Simulation summary

Task: estimate the GGA-PBE result for Zr₃C₂ (space group P6₃/mmc, no. 194).
Answer: mean density of states in a window of roughly ±0.2 eV centred on E_F 0.224 states/eV per atom

Task: estimate the PET-MAD-S 1.6 (machine-learned potential) result for ReMoO6 (space group P4mm) (remark: without LO-TO splitting).
Answer: highest-frequency Γ mode without LO–TO splitting 900 cm⁻¹

Q: What does revTPSS give for α-Sn?
A: The mean density of states in a window of roughly ±0.2 eV centred on E_F is 0.060 states/eV per atom.

Task: estimate the GGA-PBEsol result for Nb₄Te₃ (space group R-3m, no. 166) (cell parameters taken from Bi₄Te₃).
Answer: theoretical band gap E_g 0.00 eV

Task: estimate the LDA result for AlB₂N₃ (space group R-3c, no. 167).
Answer: theoretical band gap E_g 2.77 eV

Q: What does GGA-PBE give for a two-dimensional crystal of CdCl₂ (biaxial in-plane strain ε = -0.8%)?
A: The lowest optical phonon frequency at Γ (imaginary shown as negative) is 118.5 cm⁻¹.

Q: What does PBE+D3(BJ) give for SnMoS₄ (space group P-6m2, no. 187)?
A: The E_f is -0.53 eV atom⁻¹.

Task: estimate the r²SCAN result for Fe₂CoNiB₄ (space group Pm, no. 6) (remark: doubtful).
Answer: mean density of states in a window of roughly ±0.2 eV centred on E_F 0.434 states/eV per atom, DOS spin polarization near E_F -2.05 % and maximum spin magnetic moment on a single atom 1.736 μ_B